DFT results

We ran r2SCAN+rVV10 on Cs2GeP2 (space group Ibam) and found that its total magnetic moment per atom is 0.00 μB/atom.

We ran r2SCAN on Mo2CoGa2B2 (space group Cmmm) and found that its ρ_calc is 8.57 g/cm^3, its E_hull (compound itself excluded from the hull) is 120 meV per atom, its cohesive energy per atom is 5.13 eV/atom and its D(E_F) is 0.37 per eV per atom.

We ran r2SCAN+rVV10 on rhombohedral Br2Ge3Te2 (space group No. 166) and found that its effective mass of electrons is 0.41 m0.

When TaMo (space group P4/nmm) is calculated with phonons alone in PBEsol, at 300 K, the electron mean free path at room temperature is 14.7 nm.

When Ba2PaSbO6 (space group R3) is calculated with r2SCAN, the total magnetic moment per atom is 0.00 μB/atom.

We ran isotropic Eliashberg theory in PBEsol on tetragonal AgBa4PPb (space group No. 123) and found that its superconducting transition temperature from isotropic Eliashberg theory is 0.0 K.

When tetragonal FIRa (space group No. 129) (temperature: 300) is calculated with Boltzmann equation in PET-MAD, on a structure that the potential relaxed and DFT didn't, the Tr(κ_L)/3 at room temperature (BTE, ML interatomic potential) is 0.69 W/m-K, the lattice thermal conductivity along the most conductive direction at room temperature from the Boltzmann transport equation with a machine-learned potential is 0.84 W/m-K, the lattice thermal conductivity along the least conductive direction at room temperature (BTE, machine-learned potential) is 0.39 W/m-K, the ratio of κ_L along the most conductive direction to that along the least conductive at room temperature (Boltzmann transport, ML interatomic potential) is 2.15, the κ_L,avg (300 K, isotopically pure, BTE, MLIP) is 0.69 W/m-K and the MLIP-predicted mean relative line width of the phonon modes at room temperature from the Peierls-Boltzmann equation is 4.4 %.

We ran r2SCAN on triclinic Cs3Na2O5Ta (space group No. 2) and found that its volume is 19.2 Å3/atom.

When chalcopyrite As2CdGe (space group No. 122) is calculated with r2SCAN+D4, the electron DOS mass is 0.03 m0, the minimum CB to CB+1 separation ΔE_min around the CBM is 1.22 eV, the electron effective mass in the lightest direction is 0.02 m0, the heaviest principal electron mass is 0.04 m0, the vertical energy gap from the conduction band edge to the next band up is 1.31 eV and the hole density-of-states effective mass is 0.24 m0. Measurements on it find an electron mass of 0.035 m_e (chalcopyrite, 300 K).

When orthorhombic AcAlGeO5 (space group No. 55) is calculated with r2SCAN, the volume is 12.2 Å3/atom.

We ran r2SCAN on cubic AlRe (space group No. 221) and found that its volume is 14.1 Å3/atom.

We ran PBEsol on monoclinic AsO4Sb (space group No. 11) and found that its formation energy per atom is -1.30 eV/atom.

When tetragonal BeLiP (space group No. 129) is calculated with HSE06, the calculated E_g (direct) is 2.23 eV, the ρ_calc is 2.02 g/cm^3 and the E_hull (compound itself excluded from the hull) is -131 meV per atom. Measurements on it find a density of 1.98 g/cm³ (anti-PbFCl type).

We ran HSE06 on tetragonal Br6PoRb2 (space group No. 87) and found that its calculated E_g (direct) is 3.55 eV.

When trigonal Ge2Li2Mg5Te8 (space group No. 164) is calculated with the Wannier-Mott model (on r2SCAN's masses and permittivity) (remark: by the Wannier-Mott model), the calculated exciton binding energy included in the optical gap is 0.03 eV.

We ran r2SCAN+rVV10 with independent particles and HSE06's gap on RbSnBr3 (space group R3c) and found that its independent-particle electronic dielectric constant is 4.34, its polarization anisotropy of the absorption onset is 0.05 eV and its abs. coeff. (589 nm) is 0.00 per μm.

We ran r2SCAN+rVV10 on simple cubic Bi (space group Pm-3m) (no spin) and found that its calculated energy gap is 0.00 eV. In experiments on Bi (phase not stated), the band gap is 0.8 eV (monolayer, planar honeycomb bonded to SiC(0001), topologically nontrivial gap).

We ran r2SCAN+rVV10 on triclinic MoO7Se2 (space group No. 1) and found that its E_hull (compound itself excluded from the hull) is 48 meV per atom.

We ran r2SCAN on tetragonal Ga2LaZn2 (space group No. 139) and found that its formation energy per atom is -0.59 eV/atom.

We ran r2SCAN on tetragonal F3HgRb (space group No. 140) and found that its total magnetic moment per atom is 0.00 μB/atom.

When orthorhombic AgCs2I5Pd (space group No. 38) is calculated with r2SCAN+rVV10, the formation energy per atom is -0.93 eV/atom.

When hexagonal GaLiMg (space group No. 194) is calculated with r2SCAN, the formation energy per atom is -0.21 eV/atom.

When orthorhombic ClLaSe (space group No. 62) is calculated with HSE06, the calculated energy gap is 3.39 eV.

We ran r2SCAN+rVV10 on tetragonal HgLa2Te (space group No. 139) and found that its highest magnetic moment on any atom is 0.16 μ_B, its magnetisation μ_0M is 0.00 T, its abs(P(E_F)) is 0.0 % and its energy advantage of parallel spin alignment over the best alternative arrangement is -43.7 meV per magnetic atom.